excess chlorine atom in a-W2N, in one cell, at the highest saddle of the easiest endless path, with nearby atoms W 2.38, W 2.39, W 2.46, N 2.54, N 2.58, N 2.63, W 2.84, W 2.89, W 2.97 Å away, without zero-point energy by RPBE on rescaled r2SCAN geometries (remark: not checked against measurements; the glass itself settled at a site, which makes this unsure; a cell of the glass isn't fully settled; the settled glass's own saddles weren't calculated, which makes the barrier unsure; a most stable site has a host atom moved to another place, and a lower one may have been missed; an unconverged hop may be higher; for H in metallic glasses such barriers are mostly above the measured ones; a learned potential made the glass) -> activation energy of diffusion 4.16 eV
reaction Ir(MeCp)(cod)* → Ir(cyclo[CCH2CH2CHCHCH2CH2CH])(MeCp)* + H* on Ir(111) precovered with 5.0 O per nm², 1.61 nm² cell, cod: 1,5-cyclooctadiene by optB88-vdW//rev-vdW-DF2 (remark: this method puts whole depositions too far uphill; an adsorbate's ring lies on the surface, and has nearly left its metal) -> reaction energy (each species adsorbed separately) -1.48 eV
rutile SnO2, Hg_{Sn} center, in its lowest form at each charge by r²SCAN (remark: the supercell may bias an open shell's anisotropy; not checked against measurements) -> slope of the formation energy with tensile biaxial strain in the (001) plane (charge 0) -45 meV/%, slope of the formation energy with tensile strain under uniaxial stress along [100] (charge 0) -9 meV/%
SiO2 on Si0.5Ge0.5(001) with the in-plane lattice parameter of the Si0.5Ge0.5 fixed to that of Si, Si dangling bond (backed by two Si and one Ge, a model of the Pb1 centre) near the interface, 1.0 Å into the Si0.5Ge0.5 from interface 1, total charge 0, reaction: Si• + NH3 → Si-NH2 + H by r2SCAN+rVV10 (remark: one path at one site in one model; the bonds that change differ from those named; the released atom ends up bonded, not free; not checked against measurements) -> forward barrier 1.68 eV
alpha-Al2O3 (space group R-3c), Sb on Al's site, charge -2, Sb relaxed off the site by HSE06 (partly with r2SCAN force constants) + T-matrix (remark: not checked against measurements; the defect's scattering is probably a little low; a charged defect's resonance can depend on the cell's size; the change in the bonds probably reaches beyond the atoms calculated) -> lowest resonant phonon-scattering frequency (sharp or broad, from the scattering phase shifts) 3.9 THz
bare In0.5Ga0.5As(110), C atom (bonded to O and 2 C, and to As of the surface) of intact adsorbed hexafluoroacetylacetone (enol), coverage 0.69 per nm² by PBEsol ΔSCF on r2SCAN+rVV10 geometries (remark: not checked against measurements; the alloy is an ordered stand-in) -> core-level C 1s binding-energy shift (relative to C bonded to O and 2 C in gaseous Hhfac, 1.31, 1.36 and 1.52 Å from its heavy neighbours) -2.76 eV
amorphous oxide with a metal composition of In:Ga:Zn = 1:4:1, Ga atom (with a share of the trapped electrons; neighbours O at 1.85, 1.91 and 2.02 Å; nearest metal In at 2.67 Å; 1.52 Å from the defect) at an O vacancy (charge 0; the missing O was bonded to 1 In, 1 Ga and 1 Zn; nearest metals Ga at 1.5 Å, In at 1.6 Å, Zn at 2.2 Å, Ga at 3.3 Å and Ga at 3.6 Å) by r2SCAN ΔSCF (remark: not checked against measurements; a learned potential made the glass) -> core-level Ga 2p binding-energy shift (relative to its element's mean in the defect-free film) 0.08 eV
β-Ga2O3 (space group C2/m), Zr_{Ga}-O_{i} complex, in its lowest form at each charge by DD-r2SCAN (remark: the pair may not be bound; the supercell may bias an open shell's anisotropy; not checked against measurements) -> slope of the formation energy with tensile biaxial strain in the (001) plane (charge +2, Fermi level at the valence band top) -267 meV/%, slope of the formation energy with tensile strain under uniaxial stress along [100] (charge +2, Fermi level at the valence band top) -29 meV/%
iPrOH adsorbed on bare Si0.5Ge0.5(100), with buckled dimers (p(2×2)), coverage 0.82 per nm², intact by HSE06-D3//r2SCAN+rVV10 (remark: the same calculation in r2SCAN+rVV10 missed its lab check; one random arrangement of the alloy) -> adsorption energy (negative if bound) -1.36 eV
amorphous ternary oxide containing gallium and zinc in a mole ratio of 5 to 1, Ga atom (bonded to 5 O; 3.26 Å from the defect) at interstitial H (charge -1; as H on metal; nearest metals Ga at 1.7 Å, Ga at 1.9 Å, Ga at 2.7 Å, Ga at 3.3 Å and Ga at 3.4 Å) by r²SCAN (remark: such values missed their lab check; a learned potential made the glass; usually not the lowest form at this charge) -> quadrupole coupling C_Q of ⁷¹Ga -8.8 MHz, field-gradient asymmetry η 0.75
Si, Sb_{Si}-Si_{i} complex, net spin 0 μB at charge +1 and 1 μB at charge 0, in a metastable form at charge +1 by HISS (remark: it has rearranged away from the named sites; such values missed their lab check) -> relaxation energy (charge +1, from the geometry of charge 0) 0.04 eV, Huang Rhys factor (charge +1, from the geometry of charge 0) 2.9, effective phonon energy (charge +1, along the +1/0 configuration coordinate) 14 meV, relaxation energy (charge 0, from the geometry of charge +1) 0.05 eV, Huang Rhys factor (charge 0, from the geometry of charge +1) 3.1, effective phonon energy (charge 0, along the +1/0 configuration coordinate) 15 meV
monoclinic ZrO2, La_{Zr}-H_{i} complex, charge +1, spin 1/2, about C1 symmetry, nucleus: Zr with 7 O at 2.03 to 2.32 Å, 3.95 Å from the atom with the most spin by r2SCAN on HSE06 geometries (remark: a lower, rearranged state exists; the isotropic part is numerically unsure by about 3 MHz; the isotropic part lacks core polarization; in a test radical the isotropic part was over 25% off the all-electron value) -> isotropic ⁹¹Zr hyperfine coupling a -5.74 MHz
amorphous ternary oxide containing indium and gallium in a mole ratio of 1 to 5, O atom (neighbours Ga at 1.96 Å (which has 4 O), Ga at 1.97 Å (4 O), In at 2.18 Å (5 O), In at 2.38 Å (6 O); 2.25 Å from the defect) at an O vacancy (charge +2; the missing O was bonded to 1 In and 2 Ga; nearest metals Ga at 2.1 Å, In at 2.3 Å, Ga at 3.1 Å, Ga at 3.5 Å and In at 3.6 Å) by HSE06 on r2SCAN geometries (remark: such values missed their lab check; a learned potential made the glass) -> quadrupole coupling C_Q of ¹⁷O 3.72 MHz, field-gradient asymmetry η 0.63
amorphous ternary oxide containing gallium and zinc in a mole ratio of 1 to 5, Zn atom (neighbours O at 1.89, 1.92, 1.97 and 2.03 Å; nearest metal Zn at 2.81 Å), defect-free, quenched sample 3 by HSE06 ΔSCF on r2SCAN geometries (remark: not checked against measurements; a learned potential made the glass) -> core-level Zn 2p binding-energy shift (relative to its element's mean in the defect-free film) -0.70 eV
a-SiO2/a-InGaZnO4 interface with a nearby oxygen vacancy, 0.1 Å into the amorphous SiO2 from interface 2 by r²SCAN (remark: one site in one model; one charge is only metastable; a nearby site is lower; a lower state of another sort isn't counted; the same calculation in HSE06 missed its lab check) -> transition level above valence band of amorphous InGaZnO4 (+2/+1) 1.54 eV
the reaction HCHO* → CH2* + O* on Mo(110) precovered with 1.7 PhEt per nm², 1.75 nm² cell, PhEt: ethylbenzene by RPBE//rev-vdW-DF2 (remark: the search may have missed a lower arrangement of the layer) -> activation barrier from the adsorbed reactant 0.61 eV, reverse activation barrier from the separately adsorbed products 2.18 eV
c-boron nitride, zinc incorporated on the boron sublattice, M_tot = 1 μ_B at q = 0, M_tot = 0 μ_B at q = -1 by HISS -> mass-weighted displacement ΔQ between the charge states (0/-1) 0.57 amu^½ Å, largest displacement of an atom between the charge states (0/-1) 0.05 Å
second transition state in the aqueous cleavage of the Ge-Ge bond of Ge(GeH3)3-GeH3 (a cluster model of germanium) by HF with H3O⁺, 3 further explicit waters, etchant at 1 mol/L, its parts already together, dissociative path; at this point: Ge-F forms and 2 H transfers by ωB97M-V/SMD//B3LYP-D4 -> Ge-Ge Wiberg bond order (bond to the leaving group) 0.18, intrinsic atomic orbital charge on the central Ge 0.22 e, intrinsic atomic orbital charge on the leaving Ge 0.63 e
the reaction Cu(dmap)2* → Cu(CH3N(CH3)CH2CH(CH2)O)(dmap)* + H* on Al-terminated θ-CuAl2(001) precovered with 5.5 C2H5 per nm², 1.83 nm² cell, dmap: 1-dimethylamino-2-propoxide by optB88-vdW//rev-vdW-DF2 (remark: the same calculation in rev-vdW-DF2 missed its lab check on clean surfaces' barriers; the surface itself rearranges; the layer rearranges into a higher form than its reference, and a lower one may exist; an adsorbed state may be short-lived; it may split as it lands) -> activation barrier from the adsorbed reactant 1.48 eV
amorphous ternary oxide containing gallium and zinc in a mole ratio of 1 to 2, O atom (neighbours Ga at 1.87 Å (which has 4 O), Zn at 1.99 Å (4 O), Zn at 2.12 Å (4 O), Zn at 2.16 Å (4 O)), defect-free, quenched sample 1, 1 eV broadening, energy scale calibrated to ZnO's measured peak by r2SCAN with a full core hole (remark: not checked against measurements; a learned potential made the glass) -> peak cross-section of the O K-edge absorption (1st of 2 peaks) 1.56 Mb, peak cross-section of the O K-edge absorption (2nd of 2 peaks) 0.52 Mb
Ru(dmbd)(CO)3 adsorbed on Ru(10-15) precovered with 5.9 O per nm², 1.69 nm² cell, dmbd: 2,3-dimethylbutadiene by rev-vdW-DF2 (remark: this method missed its lab check on clean surfaces; the search may have missed a lower arrangement of the layer) -> adsorption energy (negative if bound) -3.24 eV
bixbyite In2O3, Ga_{In}-W_{In} complex, in its lowest form at each charge by r²SCAN (remark: not checked against measurements) -> lowest principal value of the elastic dipole (positive if it expands the crystal) (charge +3, Fermi level at the valence band top) -8.2 eV, middle principal value of the elastic dipole (positive if it expands the crystal) (charge +3, Fermi level at the valence band top) -7.5 eV, highest principal value of the elastic dipole (positive if it expands the crystal) (charge +3, Fermi level at the valence band top) -6.5 eV
unsupported ultrathin film of rutile-phase GeO2 (P42/mnm) consisting of 8 cation planes parallel to (110), bare by r2SCAN+rVV10 (remark: not checked against measurements; the k-mesh can miss a band edge) -> ionisation energy (mean of both faces) 8.20 eV, electron affinity (mean of both faces) 6.04 eV, computed band gap (counting any surface states) 2.16 eV
N-site-doped GaN (P63mc, [Cl]/([Cl]+[N]) = 2.78%, N_Cl = 1.2×10²¹ cm⁻³), periodic array of neutral dopants, at the undoped r2SCAN lattice, no spin-orbit coupling by HSE06 on r2SCAN geometries (remark: not checked against measurements) -> dopant scattering potential for electrons (rms matrix element times cell volume, between states 0.61 Å⁻¹ apart and 1.21 eV from the band edge) 110 eV Å³
HfO2 with the monoclinic P21/c structure, C incorporated on 3.12% of anion sites, O-site vacancies (3.12%) providing charge compensation, stress-free, Hf32C2O60 cell by r2SCAN+rVV10 -> mean static permittivity (at fixed strain) 17.2, lowest principal static permittivity (at fixed strain) 14.9, middle principal static permittivity (at fixed strain) 18.0, highest principal static permittivity (at fixed strain) 18.5
AlN, Li_{Al}-Ti_{Al} complex, charge 0, spin 1/2, about Cs symmetry, nucleus: Ti with 4 N at 1.84 to 1.93 Å, part of the defect, 4.97 Å from the atom with the most spin by r2SCAN on HSE06 geometries -> net spin on the atom (in its Voronoi cell) 0.002 electrons
pristine (001) facet of C54-type TiSi2, Ge atom (bonded to 2 Si of the surface) of reacted GeCl4 (split into Ge (on Si) and 4 × Cl (on Ti)), coverage 0.64 per nm² by RPBE ΔSCF on r2SCAN+rVV10 geometries (remark: not checked against measurements; the thin slab distorts; the surface is metastable, as it has a lower form; a 3p hole stands in for the 3d one; other products may be lower) -> core-level Ge 3d5/2 binding-energy shift (relative to Ge bonded to 4 Cl in gaseous GeCl4, after adding the adsorbate-free surface's work function) -6.46 eV
ZrSiO4 (space group I4_1/amd), F_{O}-V_{O} complex, charge 0, spin 1/2, about Cs symmetry, nucleus: Zr with 6 O at 2.11 to 2.27 Å and 1 F at 2.28 Å, 3.07 Å from the atom with the most spin by HSE06 (remark: hardly checked against measurements for such a metal; this charge is never the stable one; the orbital term is left out, and may be large; the isotropic part lacks core polarization) -> axial ⁹¹Zr hyperfine coupling b (A∥ = a + 2b) -11.9 MHz
α-cristobalite SiO2(101) with 4.9 single silanols per nm², band of the antisymmetric C-H stretch of CH2 bonded to two C (mixed with the antisymmetric C-H stretch of CH3 bonded to C; antisymmetric C-H stretch of CH2 bonded to C and Si; one mode per cell) at the reacting site after the step O-H* + Si(nPr)(OMe)3 → O-Si(nPr)(OMe)2* + MeOH, 1.6 nm² cell by rev-vdW-DF2 (remark: not checked against measurements; the product may have lower forms) -> infrared intensity (per cell, field normal to the surface) 1.3 km/mol
MgO (space group Fm-3m), B on Mg's site next to Ti on Mg's site, charge 0, spin 3/2, about C1 symmetry, nucleus: O with 1 B at 1.54 Å and 5 Mg at 2.08 to 2.33 Å, 4.44 Å from the atom with the most spin by HSE06 (remark: a state with opposed spins is lower; the ground state is unsure) -> isotropic ¹⁷O hyperfine coupling a -21.6 MHz, axial ¹⁷O hyperfine coupling b (A∥ = a + 2b) -2.02 MHz, quadrupole coupling eQVzz/h of ¹⁷O -4.20 MHz, field-gradient asymmetry η 0.07, net spin on the atom (in its Voronoi cell) 0.045 electrons, net s spin on the atom (in its PAW sphere) 0.007 electrons
gaseous BEt2Cl, name: chlorodiethylborane by binary-encounter-Bethe (BEB) theory on G0W0 levels//ωB97X-D3(BJ) (remark: this method missed its lab check) -> peak total electron-impact ionization cross section 17.5 Å²
product-side complex along the gas-phase abstraction path from MoCl5 + GeH3 to MoCl4 + GeH3Cl, triplet by PW6B95-D3(BJ)//ωB97X-D3(BJ) (remark: not checked against measurements) -> enthalpy at 298 K relative to the separated reactants -257.5 kJ/mol